Simulation summary

HISS+SOC predicts that Hf2ZrVMn2Si4 (Cm) (+2.4% uniaxial strain along [010]) has a DOS near E_F (about ±0.2 eV) of 0.350 states/eV per atom. r²SCAN+rVV10 predicts that TiPdSi2 (P4/mmm) has a DOS near E_F (about ±0.2 eV) of 0.447 states/eV per atom and a Fermi-surface average of v_F of 4.616 10⁵ m/s. HSE predicts that NiCo6Ag (P4/mmm) (at 3 GPa) (remark: doubtful: the cell isn't fully relaxed) has a DOS near E_F (about ±0.2 eV) of 0.290 states/eV per atom, a spin polarization around the Fermi energy of -37.18 % and a highest spin magnetic moment among all atomic sites of 2.137 μ_B. r²SCAN predicts that MoAl3 (P63/mmc, no. 194) has a DOS near E_F (about ±0.2 eV) of 0.675 states/eV per atom. PBEsol+SOC gives Hf3Pt (Pm-3n) a DOS near E_F (about ±0.2 eV) of 1.125 states/eV per atom. GGA-PBEsol gives Au6Ga (R-3, no. 148) (at 5 GPa) a DOS near E_F (about ±0.2 eV) of 0.327 states/eV per atom. r²SCAN predicts that Cu6Se (R-3m, no. 166) (on the lattice of Pd6Se) has a DOS near E_F (about ±0.2 eV) of 0.231 states/eV per atom. HISS gives TaPt2Se3Te3 (Cm, no. 8) (at 8 GPa) a DOS near E_F (about ±0.2 eV) of 0.386 states/eV per atom. r²SCAN predicts that delafossite PdCoO2 (R-3m, no. 166) (+1.5% shear strain between [1-100] and [0001]) has a DOS near E_F (about ±0.2 eV) of 0.123 states/eV per atom, an E(ε) − E(0) of 0.441 meV per atom and a stress in shear of 0.921 GPa. GGA-PBEsol predicts that Ti5Al2CN2 (R-3m, no. 166) has a DOS near E_F (about ±0.2 eV) of 0.422 states/eV per atom. HSE gives Hf2NbAl (Cmcm, no. 63) (-2% uniaxial strain along [001]) a DOS near E_F (about ±0.2 eV) of 0.601 states/eV per atom, an E(ε) − E(0) of 4.635 meV per atom and a longitudinal stress in uniaxial tension (+) or compression (−) of -3.634 GPa. WC gives Nb4Re (I4/m, no. 87) a DOS near E_F (about ±0.2 eV) of 0.825 states/eV per atom. HSE gives La2Pd4Al3Si (P-4m2, no. 115) (+2.4% biaxial strain in the (100) plane) a DOS near E_F (about ±0.2 eV) of 0.489 states/eV per atom, an E(ε) − E(0) of 9.639 meV per atom and a mean biaxial stress (tension positive) of 3.593 GPa. r²SCAN gives Ga5As2Sb3 (R3m, no. 160) (+0.75% biaxial strain in the (0001) plane) a DOS near E_F (about ±0.2 eV) of 0.025 states/eV per atom, an E(ε) − E(0) of 1.124 meV per atom and a mean biaxial stress (tension positive) of 0.979 GPa. LAK predicts that Mg5Y (C2/m, no. 12) has a DOS near E_F (about ±0.2 eV) of 0.467 states/eV per atom. GGA-PBEsol gives CsTmO2 (R-3m) (on the lattice of RbTmO2) a DOS near E_F (about ±0.2 eV) of 1.490 states/eV per atom, a Fermi-surface average of v_F of 0.365 10⁵ m/s, a spin polarization around the Fermi energy of -100 %, a G_Hill of 52.54 GPa, a VRH Young's modulus of 137.6 GPa and a c11 of 205.2 GPa. HLE17 gives Ti2TaSn (P42/mmc, no. 131) (+1% biaxial strain in the (001) plane) a DOS near E_F (about ±0.2 eV) of 1.828 states/eV per atom. HSE12s predicts that Ge2Ga2S5 (P-3m1, no. 164) has a DOS near E_F (about ±0.2 eV) of 0.060 states/eV per atom. GGA-PBEsol predicts that Fe3PtPd2Ni2 (Amm2) has a DOS near E_F (about ±0.2 eV) of 0.813 states/eV per atom, a spin polarization around the Fermi energy of -61.29 % and a highest spin magnetic moment among all atomic sites of 2.978 μ_B. OFR2 gives CoPd3 (R-3m, no. 166) (at 15 GPa) a DOS near E_F (about ±0.2 eV) of 0.954 states/eV per atom, a Fermi-surface average of v_F of 3.895 10⁵ m/s, a spin polarization around the Fermi energy of -41.66 % and a highest spin magnetic moment among all atomic sites of 2.004 μ_B. As measured, CoPd3 (phase not stated) at ambient pressure has an ordered moment of 2 μB (for Co, neutron diffraction). v2-sregTM gives Ti5TaSb2 (P-4m2) (remark: doubtful: the average over energy may be far from the value at the Fermi level itself, and can even change the other way) a DOS near E_F (about ±0.2 eV) of 1.552 states/eV per atom. HSE gives Ti4O5 (I4/m, no. 87) (-1% biaxial strain in the (100) plane) a DOS near E_F (about ±0.2 eV) of 0.322 states/eV per atom, an E(ε) − E(0) of -4.766 meV per atom and a mean biaxial stress (tension positive) of 0.709 GPa. WC gives ZnRhTe (F-43m) a DOS near E_F (about ±0.2 eV) of 0.479 states/eV per atom and a Fermi-surface average of v_F of 6.234 10⁵ m/s. r²SCAN+D3(BJ)+SOC gives Au4CuBi4 (I-42m) (at 2 GPa) a DOS near E_F (about ±0.2 eV) of 0.429 states/eV per atom.